First-principles data

At the HSE03 level, a neutral germanium-on-tin antisite defect (Ge_Sn) (site 2 of 3) in trigonal ordered Sn0.25Si0.25Ge0.5 (P3m1, trigonal) (supercell of 36 atoms) (remark: doubtful: the step to a band edge, which was taken from another method's bands, may not hold here) shows a calculated HOMO-LUMO gap of 0.000 eV.
According to HSE06+D3(BJ), sulfur-site phosphorus (P_S) (site 3 of 8) in trigonal ordered Cd0.125Zn0.875S (P3m1, trigonal) (12.5% P-doped) has a calculated HOMO-LUMO gap of 0.000 eV.
At the LDA level, Sc5AlN6 (P2/m) shows a calculated HOMO-LUMO gap of 0.037 eV.
At the PBEsol level, orthorhombic MgCuP (Pnma, orthorhombic) shows a calculated HOMO-LUMO gap of 0.000 eV.
According to PBE+D3, oxygen-site nitrogen (N_O) in rutile GeO2 (site fraction 1/16) has a calculated HOMO-LUMO gap of 0.913 eV.
At the rev-vdW-DF2 level, a neutral tungsten-site vacancy (V_W) in trigonal ordered W0.5Mo0.5S0.5Te1.5 (P3m1, trigonal) (supercell of 24 atoms) shows a calculated HOMO-LUMO gap of 0.000 eV.
At the HSEsol level, a neutral single vacancy (V_Ge) (site 1 of 2) in 4H-Ge (P6_3/mmc, hexagonal) (supercell of 32 atoms) (remark: doubtful: the moment doesn't fit the electron count, so bands are partly filled on this k-mesh) shows a calculated HOMO-LUMO gap of 0.000 eV, a net spin magnetisation per cell of 0.998 μB and a maximum local spin moment of 0.155 μB.
At the r2SCAN+rVV10 level, cubic Y3InC (Pm-3m, cubic) shows a calculated HOMO-LUMO gap of 0.000 eV.
At the rev-vdW-DF2 level, monoclinic Hf2Nb4C5 (C2, monoclinic) shows a calculated HOMO-LUMO gap of 0.000 eV.
At the HSE06 level, tin-site bismuth (Bi_Sn) in rhombohedral TiSn3S8 (R-3m, rhombohedral) (site fraction 1/6) shows a calculated HOMO-LUMO gap of 0.000 eV.
At the LDA level, N substituting for Ge in GeSi11 (P3m1) (1 in 4) shows a calculated HOMO-LUMO gap of 0.000 eV.
According to PBEsol, a neutral Ga interstitial in InGaPAs (P1) (24-atom cell) has a calculated HOMO-LUMO gap of 0.000 eV.
At the PBE0 level, a neutral O vacancy (next to 2 Sc) in ScPb2NbO6 (Amm2) (30-atom cell) shows a calculated HOMO-LUMO gap of 2.319 eV.
According to rev-vdW-DF2, a neutral Se-on-Sb antisite (next to 3 Se and 3 Te) in BiSb3Se3Te3 (P1) (30-atom cell) has a calculated HOMO-LUMO gap of 0.000 eV.
At the r2SCAN level, C substituting for N (site 3 of 4) in Sc5Al2N7 (C2/m) (14.3% C) shows a calculated HOMO-LUMO gap of 0.000 eV.
At the r2SCAN+D3(BJ) level, GaSb-I shows a calculated HOMO-LUMO gap of 0.096 eV.
At the B3LYP level, C substituting for N (next to 3 Al and 3 Sc) in YScAlN3 (P3m1) (1 in 12) (remark: doubtful: the moment doesn't fit the electron count, so bands are partly filled on this k-mesh) shows a calculated HOMO-LUMO gap of 0.000 eV, a net spin magnetisation per cell of 0.750 μB and a maximum local spin moment of 0.273 μB.
At the PBE+D3(BJ) level, a neutral Te vacancy (site 2 of 3) in Ga8Te3Se3S2 (Pm) (32-atom cell) shows a calculated HOMO-LUMO gap of 0.198 eV.
At the PBEsol level, rhombohedral ordered InP0.5As0.25Sb0.25 (R3m, rhombohedral) shows a calculated HOMO-LUMO gap of 0.000 eV.
At the PBEsol level, nitrogen-site boron (B_N) in rhombohedral TaNb2N3 (R32, rhombohedral) (-1% biaxial strain in the (0001) plane, 1/12 doping) shows a calculated HOMO-LUMO gap of 0.000 eV.
According to HSE06@PBE, a neutral fluorine interstitial defect (F_i) in triclinic ordered Hf0.25Zr0.75S2 (P1, triclinic) (supercell of 24 atoms) has a calculated HOMO-LUMO gap of 0.791 eV, a net spin magnetisation per cell of 0.994 μB and a maximum local spin moment of 0.155 μB.
At the PBE level, antimony-site germanium (Ge_Sb) in rhombohedral Bi3Sb (R3m, rhombohedral) (14.3% Ge doping, +1.5% biaxial strain in the (0001) plane) shows a calculated HOMO-LUMO gap of 0.000 eV.
According to revPBE+D3(BJ), tin-site bismuth (Bi_Sn) (site 4 of 4) in monoclinic ordered SnS1.75Se0.25 (Pm, monoclinic) (site fraction 1/8) (remark: doubtful: the moment doesn't fit the electron count, so bands are partly filled on this k-mesh) has a calculated HOMO-LUMO gap of 0.000 eV.
At the PBEsol level, Bi substituting for Ge (site 4 of 4) in SnSi5Ge6 (Pmm2) (1 in 12) shows a calculated HOMO-LUMO gap of 0.000 eV.
According to LDA, a neutral silicon-site vacancy (V_Si) (site 9 of 11) in rhombohedral Ge3Si11 (R3m, rhombohedral) (supercell of 42 atoms) has a calculated HOMO-LUMO gap of 0.000 eV.
According to r2SCAN, antimony-site germanium (Ge_Sb) in orthorhombic ordered In0.5Ga0.5P0.5Sb0.5 (Pmm2, orthorhombic) (25% Ge-doped) has a calculated HOMO-LUMO gap of 0.000 eV.
According to PBEsol, cubic PtAs2 (Pa-3, cubic) has a calculated HOMO-LUMO gap of 0.086 eV.
At the LDA level, a neutral arsenic-on-silicon antisite defect (As_Si) in cubic Si3As4 (P-43m, cubic) (supercell of 28 atoms) shows a calculated HOMO-LUMO gap of 0.000 eV.
At the rev-vdW-DF2 level, selenium-site arsenic (As_Se) in hexagonal SnSSe (P6_3mc, hexagonal) (biaxially strained by +1.6% in the ordered crystal's own (0001) plane, 1 out of 8) shows a calculated HOMO-LUMO gap of 0.000 eV.
At the PBE+D4 level, Bi3TeSe2 (P-3m1) shows a calculated HOMO-LUMO gap of 0.000 eV.
At the LDA level, sulfur-site arsenic (As_S) (site 2 of 5) in trigonal ZrSn2S5Se (P3m1, trigonal) (20% As-doped) shows a calculated HOMO-LUMO gap of 0.000 eV.
According to HSE03, a neutral molybdenum interstitial (Mo_i) in trigonal ordered MoS1.5Te0.5 (P3m1, trigonal) (supercell of 24 atoms) (remark: doubtful: the cells may differ in a second way, such as a distortion that only some of them made, so their differences needn't come from the stated change) has a calculated HOMO-LUMO gap of 0.000 eV, a net spin magnetisation per cell of 0.500 μB and a maximum local spin moment of 0.140 μB.